When the etch step (*NH)2(*O)Si(OH) + HCl(g) → (*NH)2SiCl(OH) + *OH (HCl breaking the Si-O back bond) on Si2N2O (amorphous, surface groups per nm²: 1.7 NH2, 3.4 OH, 3.4 NH) (attack on the 1.66 Å bond of the Si with pre-reaction bonds to O (1.62, 1.66 Å) and N (1.70, 1.73 Å), in a cell of 1.18 nm²) is calculated with rev-vdW-DF2//r2SCAN+rVV10 (remark: r2SCAN+rVV10 missed its lab check on barriers; a higher saddle may lie on the way; its edge-sharing tetrahedra may be unusually reactive; one patch of a glass that a learned potential made; one site of one small amorphous model; the saddle covers only a later part of the step; the saddle covers only part of the step; the surface is metastable, as it has a lower form), the reverse barrier is 0.89 eV. We ran r2SCAN meta-GGA on substitutional In on the Al site at the Al-core 30° Shockley partial in AlAs (aluminum arsenide) in No. 216 (Burgers vector 1/6⟨112⟩, line along ⟨110⟩, glide plane (111), core structure: glide set, with its core atoms paired along the line, one defect per 16.1 Å of line) (remark: this method missed its lab check in Si) and found that its binding energy to the dislocation (positive if they attract, Fermi level 0.69 eV above the valence band) is 0.21 eV and its binding energy to the dislocation (positive if they attract, Fermi level 1.4 eV above the valence band) is 0.21 eV. We ran ωB97X-D3(BJ) on the entrance-channel complex of the protolysis HfI4(g) + HN(CH3)2(g) → Hf(N(CH3)2)I3(g) + HI(g) (multiplicity = 1) and found that its Hf-I distance (bond that the reaction breaks) is 2.69 Å, its Hf-I Mayer bond order (bond that the reaction breaks) is 1.13, its H-N distance (bond that the reaction breaks) is 1.02 Å, its H-N Mayer bond order (bond that the reaction breaks) is 0.94, its Hf-N distance (bond that the reaction forms) is 2.42 Å and its Hf-N Mayer bond order (bond that the reaction forms) is 0.39. We ran HSE06 hybrid DFT on a pair made of an aluminum-site vacancy and zinc substituting for aluminum (VAl–ZnAl) in α-Al2O3 in No. 167 (minimum-energy configuration at every charge state) (remark: the spin is unsure; the supercell may bias an open shell's anisotropy; not checked against measurements) and found that its lowest principal value of the elastic dipole (positive if it expands the crystal) (charge -1, Fermi level at the valence band top) is 9.4 eV, its middle principal value of the elastic dipole (positive if it expands the crystal) (charge -1, Fermi level at the valence band top) is 17.6 eV and its highest principal value of the elastic dipole (positive if it expands the crystal) (charge -1, Fermi level at the valence band top) is 18.4 eV. When a selenium-site vacancy (VSe) in zinc-blende ZnSe in No. 216 (charge +2, atom: Se with 4 Zn at 2.37 to 2.49 Å, 4.0 Å from the defect) is calculated with PBEsol ΔSCF on r2SCAN geometries (remark: such values missed their lab check, which had only other elements), the core-level Se 3d binding-energy shift (relative to the perfect crystal) is 0.72 eV. We ran DD-PBE0 on HSE06 geometries on a pair made of a silicon antisite on the carbon site and oxygen substituting for carbon (SiC–OC) in 4H-SiC (4H polytype, charge +1, spin 1/2, on the hexagonal site of C and the quasi-cubic site of C, about Cs symmetry, nucleus: Si with 4 C at 1.86 to 1.90 Å, 3.1 Å from the atom with the most spin, mean of 2 alike) (remark: this charge is never the stable one) and found that its net spin on the atom (in its Voronoi cell) is 0.008 electrons. We ran HSE06-D3(BJ)//r2SCAN+rVV10 on the etch step (*O)3Si(OCH3) + HF(g) + HF(g) → (*O)2SiF(OCH3) + *OH + HF(g) (HF breaking the Si-O back bond, with a second HF as the proton's relay) on OCH3-terminated α-cristobalite SiO2(101) at 4.9 OCH3 nm⁻² (simulation box with 1.63 nm² in-plane area) (remark: not checked against measurements) and found that its co-adsorption energy of both molecules before reaction (negative if bound) is -0.92 eV, its reaction energy (from the separated reactants to the separated products) is 0.50 eV, its reaction energy (from the separated reactants to the separated products, at the best site found) is -0.26 eV and its reaction energy (from the separated reactants to the adsorbed products, before desorption) is 0.14 eV. We ran HSE06-D3(BJ)//r2SCAN+rVV10 on the etch reaction SnF4(s) + 3 CH3COOH(g) → SnF(CH3COO)3(g) + 3 HF(g) of bulk SnF4 crystal in I4/mmm (remark: only r2SCAN+rVV10 has a lab check's verdict) and found that its overall reaction energy per atom removed is 1.12 eV. We ran rev-vdW-DF2 on CHCOH(a) → CHCO(a) + H(a) on the Rh(100) facet and found that its O-H distance in the transition state (breaking bond) is 1.41 Å, its magnitude of the transition state's imaginary frequency (rigid slab) is 1465 cm-1, its net Bader charge on the adsorbate in the transition state is -0.38 e and its zero-point correction to the forward barrier is -0.23 eV. When a dangling bond on twofold Al-coordinated O with H added near the interface between amorphous Al2O3 and a WSe2 monolayer (1.5 Å deep in a-Al2O3, measured from interface 1) is calculated with r2SCAN+rVV10 (remark: one site in one model; this method missed its lab check), the O-H bond length (charge state 0) is 0.960 Å, the harmonic O-H stretch wavenumber (charge state 0) is 3823 cm-1, the anharmonic O-H stretch wavenumber (charge state 0) is 3647 cm-1, the harmonic O-D stretch wavenumber (charge state 0) is 2783 cm-1 and the anharmonic O-D stretch wavenumber (charge state 0) is 2690 cm-1. We ran r2SCAN-D4/SMD//B3LYP-D4 on B-O hydrolysis in [BF3-OSiH3]⁻, a cluster representing borosilicate glass (aq) (direct mechanism in pure water, no adduct, 3 extra explicit H2O) (remark: this method missed its lab check) and found that its Gibbs energy barrier at 25 °C (largest rise from the reactants or any minimum reached first) is 147.1 kJ/mol and its log10 of the Eyring rate per bond in s⁻¹ (25 °C, in pure water) is -13.0. We ran r2SCAN+rVV10 on an isolated Ti adatom at the A-type step (square microfacet) of Ag(111) (remark: the adatom is metastable, as it's lower once it enters or rearranges the surface) and found that its energy at the step's foot relative to the terrace is -0.763 eV. When a surface Zn atom (bonded to 3 O, and to N of the adsorbate; 0.1 Å below the adsorbate-free surface's top heavy atom) beside the adsorbed product of the step SiH(NMe2)3 → SiH(NMe2)2* + NMe2* on bare w-ZnO(10-10) (surface coverage 0.75 nm⁻²) is calculated with r2SCAN+rVV10 (remark: the product may have lower forms), the shortest bond length Zn-O is 1.90 Å, the longest bond length Zn-O is 2.23 Å and the bond length Zn-N (to the adsorbate) is 2.07 Å. When phosphorus substituting for oxygen (PO) in β-Ga2O3 (oxygen site having 3 gallium neighbours, mean distance 1.91 Å, excess of spin-up over spin-down worth 0 μB at charge +1 and 1 μB at charge 0, charge +1 relaxed to a metastable form) is calculated with DD-r2SCAN + one-dimensional multiphonon theory with HSE06 coupling (remark: a lower electronic state was found; one charge is never the lowest (negative U); one vibration describes it poorly; from an extrapolated curve; other routes probably dominate; such values missed their lab check badly, and real capture can be far faster), the direct multiphonon capture cross-section at 300 K (electron capture at charge +1) is 1.7e-17 cm². We ran r2SCAN meta-GGA on the (33-65) twin boundary in WC-type TaN (remark: not checked against measurements) and found that its work of cleaving the perfect crystal on the boundary's planes is 6.87 J/m². When a Ga atom (bonded to 5 O at 1.85 to 2.07 Å) in amorphous In-Ga-Zn oxide (In:Ga:Zn = 3:2:1) (defect-free, quenched sample 5) is calculated with HSE06 on r2SCAN geometries (remark: such values missed their lab check; a learned potential made the glass), the quadrupole coupling C_Q of ⁷¹Ga is 20.8 MHz. When gaseous MgH(OEt) (name: ethoxohydridomagnesium) is calculated with G0W0@ωB97X-D3(BJ)//ωB97X-D3(BJ), the binding energy of occupied level 1 (counted from the highest, with levels of like energy grouped) is 9.8 eV. We ran r2SCAN+rVV10 on the reaction Si-O + H2 → Si-H + H-O of one molecule with one Si-O bond in a-SiOₓ (x = 1.5, Si44O66 model) (at one 1.66 Å bond picked for a low transition state, with the attacked Si bonded to 3 O and 1 Si, and the leaving O to 2 Si at an angle of 121° to the bond, at the transition state) (remark: the glass is a bond-switching model) and found that its Bader charge of the attacked Si is 2.51 e, its Bader charge of the leaving O is -1.54 e, its Bader charge of the molecule's attacking H is -0.57 e and its Bader charge of the transferred H is 0.55 e. When the band of the symmetric Ru-N stretch of N bonded to two C and two Ru (mixed with the motion of the slab's own bonds; one mode per cell) at the reacting site before the step NMe2* → NMe* + CH3* (earlier: NMe2 is adsorbed alone) on bare Ru(0001) surface (computational cell 1.0 nm² in area) is calculated with DFT (PBEsol) (remark: such values missed their lab check in r2SCAN+rVV10), the harmonic wavenumber is 316 cm-1. We ran rev-vdW-DF2 on SiH2Cl2* → SiH2Cl* + Cl* on TaSi2(10-12), Si-terminated, 3.9 N(CH3)2 nm⁻² precoverage (slab area 1.53 × 10⁻¹⁴ cm² per cell) (remark: not checked against measurements; an adsorbed state may be short-lived; it may split as it lands; the layer rearranges into a higher form than its reference, and a lower one may exist) and found that its reaction energy (each species adsorbed separately) is -0.41 eV. We ran PBE0-D3(BJ)/SMD//B3LYP-D4 on the aqueous cleavage of the Si-C bond of Si(OH)2F-CH2SiH3 (a cluster model of SiC or SiCO) by NH2O⁻ (3 further explicit waters, etchant at 1 mol/L, a second alternative to the lowest path found, direct path with no adduct) (remark: this method missed its lab check) and found that its Gibbs energy barrier at 25 °C (largest rise from the reactants or any minimum reached first) is 146.1 kJ/mol. We ran DFT (PBEsol) on tetragonal (P42/nmc) Hf0.5Zr0.5O2 with Ga on 9.38% of the cation sites and P on 9.38% of the cation sites (stress-free, one quasi-random Hf13Zr13Ga3P3O64 cell) (remark: the same calculation in r2SCAN+rVV10 missed its lab check; the tetragonal cell is distorted, and is tetragonal only on average) and found that its energy relative to the monoclinic phase is -11.7 meV per formula unit. We ran r2SCAN meta-GGA on an O atom (bonded to 1 In, 1 Ga and 1 Zn; 2.78 Å from the defect) at interstitial H (charge -1; as H on metal; nearest metals Ga at 1.6 Å, Zn at 2.4 Å, Ga at 2.8 Å, Zn at 2.9 Å and Ga at 3.0 Å) in a-InGaZnO (In:Ga:Zn = 1:4:1) (remark: not checked against measurements; a learned potential made the glass; usually not the lowest form at this charge; without the cell's charged background, about 0.2 eV higher per unit of positive charge; with the core hole its sign may differ) and found that its initial-state O 1s binding-energy shift (relative to its element's mean in the defect-free film) is -0.33 eV and its initial-state O 1s binding-energy shift (relative to the same atom without the defect) is -0.24 eV. We ran r2SCAN+rVV10//rev-vdW-DF2 on HCHO* scission to HCO* + H* on Si-terminated ZrSi2 (021) (axis convention c < a < b) (remark: not checked against measurements) and found that its reaction energy (each species adsorbed separately) is 0.13 eV.